First-principles data

Task: estimate the hybrid DFT (HSE06) result for the (11-20) surface of Co3AgCu2 in P3m1 (7.7 Å film) (remark: doubtful: it includes the strain energy of another functional's geometry).
Answer: surface energy 1.10 J m⁻²

Q: What does hybrid DFT (HSE06) give for a (0001) slab of Pt3Sn in P6_3/mmc (thickness t = 6.9 Å) (remark: doubtful: it includes the strain energy of another functional's geometry)?
A: The surface energy is 1.30 J m⁻².

Q: What does BEEF-vdW give for a (100) slab of BaZn2Sb2 in P4/nmm (thickness t = 12.6 Å) (remark: doubtful: it includes the strain energy of another functional's geometry)?
A: The surface energy is 0.38 J m⁻².

Q: What does DFT (PBEsol) give for a (010) slab of Sc6GeS5 in C2/m (thickness t = 16.5 Å)?
A: The surface energy is 1.16 J m⁻².

Q: What does PET-OMat-S (machine-learned potential) give for the (100) surface of Rb2PdH2 in I4/mmm (10.6 Å film)?
A: The surface energy is 0.38 J m⁻².

Q: What does hybrid DFT (HSE06) give for a (110) slab of Sc2ZnGa in Fm-3m (thickness t = 7.0 Å) (remark: doubtful: it includes the strain energy of another functional's geometry)?
A: The surface energy is 1.39 J m⁻².

Task: estimate the hybrid DFT (HSE06) result for a (110) slab of ordered Hf0.5Zr1.5Pd in P4mm (thickness t = 9.3 Å) (remark: doubtful: it includes the strain energy of another functional's geometry).
Answer: surface energy 1.84 J m⁻²

Task: estimate the r2SCAN+SOC result for a (001) slab of CaRu4Sn6 in I-42m (thickness t = 4.9 Å).
Answer: surface energy 1.42 J m⁻²